Crystal & Symmetry & Method & E_f [eV atom⁻¹] \\
\hline
BaYFe2O5 & #51 & DFT-r2SCAN & -2.55 \\
TmNiBeSi & Cmcm & DFT-PBE & -0.55 \\
Ta7Ni6Os3B2 & #38 & DFT-PBE & -0.41 \\
LiSrScF6 & #5 & DFT-r2SCAN & -4.00 \\
LiMn4AsSe3 & #8 & DFT-r2SCAN & -0.82 \\
Mn4FeCr3F20 & #2 & r2SCAN+U & -2.93 \\
Mn2V4O13 & C2/m & r2SCAN+U & -2.22 \\
cesium enneachlorodithallate(III) & #167 & r2SCAN+rVV10 & -1.65 \\